AlN(0001), with NH2 on three in four of the top Al atoms and NH3 on the rest, reaction N-H* + Si(nPr)(OMe)3 → N-Si(nPr)(OMe)2* + MeOH (Si(nPr)(OMe)3 = trimethoxy(propyl)silane), 1.00 nm² cell
functional: ωB97M-V//r2SCAN+rVV10
remark: r2SCAN+rVV10 missed its lab check on barriers; a higher saddle may lie on the way; the polar slab has an unscreened field
transition-state energy relative to the adsorbed state: 1.73 eV
transition-state energy relative to the separated reactants: 0.82 eV